When one impact of a neutral 25 eV Ar atom on β-Si₃N₄(0001) with 6.0 NH₂ and 6.0 NH per nm², after adding 2.7 HCl per nm² (incident along the normal, on a line that passes 1.67 Å from Cl 1.9 Å above the top and 1.51 Å from H 0.5 Å above the top, slab at 0 K, depths below the host's highest atom, negative above it) is calculated with r2SCAN molecular dynamics (remark: one trajectory, not a mean), the projectile kinetic energy at 38.5 fs is 19.58 eV, the projectile kinetic energy at 45.2 fs is 18.60 eV, the projectile kinetic energy at 57.8 fs is 9.88 eV, the projectile kinetic energy at 60.4 fs is 7.90 eV, the projectile kinetic energy at 125.4 fs is 2.58 eV and the projectile kinetic energy at 165.8 fs is 5.47 eV.